Calculated properties

r2SCAN run on HF-treated Si(110) (starting termination of one H per top Si, uptake of 4.8 HF per nm²), recoil ejection of H from the surface, H recoil perpendicular to and away from the surface, site 0.05 Å below the outermost atom, 1 H–Si surface bond, cell area 1.25 nm², 0 K finished: H–Si bond length to the surface before the recoil = 1.48 angstrom, Bader partial charge on the recoil hydrogen atom before it is kicked = -0.61 e